Calculated properties

ordered MoS1.5Te0.5 (P-6m2), +1% equibiaxial strain in (0001)
functional: MACE-MPA-0+D3(BJ) (machine-learned potential)
strain-induced change in total energy: 3.129 meV per atom
⟨σ∥⟩ (tension positive): 2.544 GPa

ordered Ge0.25Si0.75O2 (C2/m), -0.8% equibiaxial strain in (001)
functional: rigid-ion Morse (force field)
strain-induced change in total energy: 2.091 meV per atom
⟨σ∥⟩ (tension positive): -4.893 GPa